DFT results

| crystal | symmetry | system | functional | result |
|---|---|---|---|---|
| stannite copper cadmium germanium sulfide | - | Si_{Ge}, substituted fraction x = 1/4 | r2SCAN | a-axis length 5.491 Å; lattice parameter c 10.41 Å; average distance from the dopant site to its 4 nearest neighbors 2.151 Å; lattice volume change on a per-atom basis -0.864 % |
| Li4BaBi2 | C2/m, No. 12 | - | PBEsol | a-axis length 8.349 Å; unit-cell edge length b 4.823 Å; lattice parameter c 9.200 Å; D_calc 5.484 g cm⁻³; average nearest-neighbour interatomic distance 2.940 Å; Bi–neighbour distance averaged over the 7 closest atoms 2.934 Å |